DFT results

Q: What does r2SCAN give for Ta$_{2}$AmRb$_{2}$O$_{7}$ (I4/mmm, tetragonal)?
A: The ΔE$_{f}$ is -2.9 eV per atom.